Crystal & Space group & System & Method & Static refractive index in the independent-particle approximation & Δn(ω→0) in the IPA \\
\hline
Rb$_4$Re$_2$O$_9$ & P1, no. 1 & gap: G0W0, wavelength: 470, thickness: 500 & r2SCAN with independent particles and G0W0's gap, at long wavelengths & 1.72 & 0.076 \\